Computed values

* stannite SnCdCu2Se4: HSE06 with spin-orbit coupling computed E_g 0.53 eV [observed: band gap 0.89 eV (tetragonal)]
* GaGe3N5 (space group C2/m): r2SCAN meta-GGA computed E_g 1.71 eV
* rhombohedral Al2C (aluminum carbide) (space group R-3m, #166), non-spin-polarized: r2SCAN meta-GGA computed E_g 0.00 eV
* Li2C2O4·8H2O (space group P-1): r²SCAN+rVV10 computed E_g 3.96 eV
* AcCoNi4 (space group Cmmm): DFT (PBEsol) computed E_g 0.00 eV
* tetragonal Be8MgC3N2 (space group I-4m2, #119): HSE06 hybrid DFT computed E_g 2.56 eV
* orthorhombic TiTa4B6 (titanium tantalum boride) (space group Cmmm, #65): r2SCAN meta-GGA computed E_g 0.00 eV
* orthorhombic Na4PbO4 (sodium lead oxide) (space group Cmcm, #63): GW (G0W0@HSE06) computed E_g 4.30 eV
* orthorhombic WCu intermetallic (space group Pbcm, #57): r2SCAN meta-GGA computed E_g 0.00 eV
* BiHg3SeS3Br (space group P63mc): r²SCAN+rVV10 computed E_g 1.81 eV
* tetragonal Co3Rh4Sb (cobalt rhodium antimonide) (space group P4/mmm, #123): r2SCAN meta-GGA computed E_g 0.00 eV
* epsilon-Tm2S3: GW (G0W0@r²SCAN) (remark: 4f levels left out) computed E_g 4.17 eV [observed: Tm2S3 (cubic): band gap 2.43 eV]